[harmonic transition-state theory on optB88-vdW//rev-vdW-DF2] MoOI* → MoO* + I* on Mo(111) (remark: the same calculation in rev-vdW-DF2 missed its lab check on barriers): 200 °C forward rate constant, log10(k/s⁻¹) = 6.6, 300 °C forward rate constant, log10(k/s⁻¹) = 7.5, 400 °C forward rate constant, log10(k/s⁻¹) = 8.2, log₁₀(k_−1/s⁻¹), reverse step, per site with θ = 1 for each reacting adsorbate, T = 300 °C = 6.8